First-principles data

Formula, Symmetry, System, Functional, Result
In4Se3, #58, "temperature: 600, bands: hse06, carriers: electrons, doping: 19", "AMSET without the carriers' screening of phonons (r2SCAN's bands fitted to HSE06's, with spin-orbit coupling)", mobility of electrons at 600 K by AMSET 94 cm²/(V s); mobility of electrons at 600 K by AMSET along the second-best axis 95 cm²/(V s); share of polar phonons in the pure crystal's scattering of electrons at 600 K 98 %; rate at which polar phonons scatter electrons in the pure crystal at 600 K 100.3 per ps; mobility with 10¹⁹ electrons per cm³ at 600 K by AMSET 91 cm²/(V s); conductivity with 10¹⁹ electrons per cm³ at 600 K by AMSET 146 S/cm
RhGeTe, Pbca, -, "AMSET without the carriers' screening of phonons (r2SCAN's bands fitted to HSE06's, with spin-orbit coupling)", mobility of electrons at 600 K by AMSET 90 cm²/(V s); peak power factor with electrons at 600 K by AMSET 20.9 μW/(cm K²); Seebeck coefficient with 10¹⁹ electrons per cm³ at 600 K by AMSET -313 μV/K; peak figure of merit with electrons at 600 K for an assumed lattice 0.76; mobility of electrons at 600 K by AMSET along the second-best axis 79 cm²/(V s); rate at which polar phonons scatter electrons in the pure crystal at 600 K 34.0 per ps
BaPdS2, Cmcm, -, "AMSET without the carriers' screening of phonons (r2SCAN's bands fitted to HSE06's, with spin-orbit coupling)", mobility of electrons at 600 K by AMSET 8 cm²/(V s); peak power factor with electrons at 600 K by AMSET 7.6 μW/(cm K²); Seebeck coefficient with 10¹⁹ electrons per cm³ at 600 K by AMSET -322 μV/K; peak figure of merit with electrons at 600 K for an assumed lattice 0.24; mobility of electrons at 600 K by AMSET along the second-best axis 6 cm²/(V s); rate at which polar phonons scatter electrons in the pure crystal at 600 K 366.2 per ps
ZnTl2SiTe4, #121, "temperature: 600, bands: hse06, carriers: electrons, doping: 19", "AMSET without the carriers' screening of phonons (r2SCAN's bands fitted to HSE06's, with spin-orbit coupling)", mobility of electrons at 600 K by AMSET 14 cm²/(V s); mobility of electrons at 600 K by AMSET along the second-best axis 14 cm²/(V s); share of polar phonons in the pure crystal's scattering of electrons at 600 K 97 %; rate at which polar phonons scatter electrons in the pure crystal at 600 K 228.8 per ps; mobility with 10¹⁹ electrons per cm³ at 600 K by AMSET 14 cm²/(V s); conductivity with 10¹⁹ electrons per cm³ at 600 K by AMSET 23 S/cm
Mo2OsTe4, #2, "temperature: 600, bands: hse06, carriers: electrons, doping: 19", "AMSET without the carriers' screening of phonons (r2SCAN's bands fitted to HSE06's, with spin-orbit coupling)", mobility of electrons at 600 K by AMSET 128 cm²/(V s); mobility of electrons at 600 K by AMSET along the second-best axis 150 cm²/(V s); share of polar phonons in the pure crystal's scattering of electrons at 600 K 83 %; rate at which polar phonons scatter electrons in the pure crystal at 600 K 10.7 per ps; mobility with 10¹⁹ electrons per cm³ at 600 K by AMSET 73 cm²/(V s); conductivity with 10¹⁹ electrons per cm³ at 600 K by AMSET 120 S/cm
ScBa6LiTe4S6, #147, "temperature: 600, bands: hse06, carriers: electrons, doping: 19", "AMSET without the carriers' screening of phonons (r2SCAN's bands fitted to HSE06's, with spin-orbit coupling)", mobility of electrons at 600 K by AMSET 45 cm²/(V s); mobility of electrons at 600 K by AMSET along the second-best axis 0.0 cm²/(V s); share of polar phonons in the pure crystal's scattering of electrons at 600 K 76 %; rate at which polar phonons scatter electrons in the pure crystal at 600 K 188.9 per ps; mobility with 10¹⁹ electrons per cm³ at 600 K by AMSET 39 cm²/(V s); conductivity with 10¹⁹ electrons per cm³ at 600 K by AMSET 63 S/cm
Ga2Ag2TeS3, #5, -, "AMSET without the carriers' screening of phonons (r2SCAN's bands fitted to HSE06's, with spin-orbit coupling)", mobility of electrons at 600 K by AMSET 123 cm²/(V s); peak power factor with electrons at 600 K by AMSET 4.8 μW/(cm K²); Seebeck coefficient with 10¹⁹ electrons per cm³ at 600 K by AMSET -177 μV/K; peak figure of merit with electrons at 600 K for an assumed lattice 0.24; mobility of electrons at 600 K by AMSET along the second-best axis 120 cm²/(V s); rate at which polar phonons scatter electrons in the pure crystal at 600 K 70.8 per ps
NbSe2I2, #12, "temperature: 600, bands: hse06, carriers: electrons, doping: 19", "AMSET without the carriers' screening of phonons (r2SCAN's bands fitted to HSE06's, with spin-orbit coupling)", mobility of electrons at 600 K by AMSET 11 cm²/(V s); mobility of electrons at 600 K by AMSET along the second-best axis 8 cm²/(V s); share of polar phonons in the pure crystal's scattering of electrons at 600 K 90 %; rate at which polar phonons scatter electrons in the pure crystal at 600 K 92.7 per ps; mobility with 10¹⁹ electrons per cm³ at 600 K by AMSET 8 cm²/(V s); conductivity with 10¹⁹ electrons per cm³ at 600 K by AMSET 12 S/cm
Mg3SbAs, #156, "temperature: 600, bands: hse06, carriers: electrons, doping: 19", "AMSET without the carriers' screening of phonons (r2SCAN's bands fitted to HSE06's, with spin-orbit coupling)", mobility of electrons at 600 K by AMSET 51 cm²/(V s); mobility of electrons at 600 K by AMSET along the second-best axis 52 cm²/(V s); share of polar phonons in the pure crystal's scattering of electrons at 600 K 84 %; rate at which polar phonons scatter electrons in the pure crystal at 600 K 112.1 per ps; mobility with 10¹⁹ electrons per cm³ at 600 K by AMSET 48 cm²/(V s); conductivity with 10¹⁹ electrons per cm³ at 600 K by AMSET 76 S/cm
monoclinic ZnAs2, -, -, "AMSET without the carriers' screening of phonons (r2SCAN's bands fitted to HSE06's, with spin-orbit coupling)", mobility of electrons at 600 K by AMSET 340 cm²/(V s); peak power factor with electrons at 600 K by AMSET 18.3 μW/(cm K²); Seebeck coefficient with 10¹⁹ electrons per cm³ at 600 K by AMSET -219 μV/K; peak figure of merit with electrons at 600 K for an assumed lattice 0.62; mobility of electrons at 600 K by AMSET along the second-best axis 249 cm²/(V s); rate at which polar phonons scatter electrons in the pure crystal at 600 K 20.4 per ps
MgSb2Te2Se2, #166, "temperature: 600, bands: hse06, carriers: electrons, doping: 19", "AMSET without the carriers' screening of phonons (r2SCAN's bands fitted to HSE06's, with spin-orbit coupling)", mobility of electrons at 600 K by AMSET 104 cm²/(V s); mobility of electrons at 600 K by AMSET along the second-best axis 140 cm²/(V s); share of polar phonons in the pure crystal's scattering of electrons at 600 K 96 %; rate at which polar phonons scatter electrons in the pure crystal at 600 K 84.5 per ps; mobility with 10¹⁹ electrons per cm³ at 600 K by AMSET 84 cm²/(V s); conductivity with 10¹⁹ electrons per cm³ at 600 K by AMSET 135 S/cm
BaCu2SnTe2Se2, P3121, "temperature: 600, bands: hse06, carriers: electrons, doping: 19", "AMSET without the carriers' screening of phonons (r2SCAN's bands fitted to HSE06's, with spin-orbit coupling)", mobility of electrons at 600 K by AMSET 33 cm²/(V s); mobility of electrons at 600 K by AMSET along the second-best axis 35 cm²/(V s); share of polar phonons in the pure crystal's scattering of electrons at 600 K 93 %; rate at which polar phonons scatter electrons in the pure crystal at 600 K 73.4 per ps; mobility with 10¹⁹ electrons per cm³ at 600 K by AMSET 28 cm²/(V s); conductivity with 10¹⁹ electrons per cm³ at 600 K by AMSET 45 S/cm